compound  symmetry  method  remark  ΔH_mix relative to ScAuSn (P-62m) and ScAuZn (P-62m) [meV atom⁻¹]
Sc3Au3Zn2Sn  Amm2  PET-MAD-S 1.6 (machine-learned potential)  doubtful: the cell and its end members may not have kept one structure  -22.70